DFT results

According to r2SCAN on HSE06 geometries, the Al-vacancy pair (Al_{Y}–V_{O}) in cubic yttrium oxide (Ia-3, #206) (charge +1, spin 1/2, on the Y site with 6 O at a mean 2.28 Å, about C1 symmetry, nucleus: Y with 5 O at 2.20 to 2.34 Å, 4.1 Å from the atom with the most spin) (remark: hardly checked against measurements for such a metal; the orbital term is left out, and may be large; the isotropic part lacks core polarization) has an isotropic HFCC of ⁸⁹Y of -76.1 MHz and a ⁸⁹Y dipolar hyperfine coupling constant T (A∥ = A_iso + 2T) of -5.63 MHz.